Computed values

InGaZnO₄ quenched into the amorphous state at 270 K ps⁻¹, O atom (bonded to 1 In, 1 Ga and 2 Zn; 3.69 Å from the defect) at an O vacancy holding two H (charge 0; as two H on metals; the missing O was bonded to 2 In and 2 Ga; nearest metals Ga at 1.8 Å, In at 2.1 Å, Ga at 2.4 Å, In at 2.5 Å and In at 3.6 Å) by r²SCAN (remark: such values missed their lab check; a learned potential made the glass) -> ¹⁷O quadrupole coupling constant (C_Q) 2.65 MHz, EFG tensor asymmetry 0.49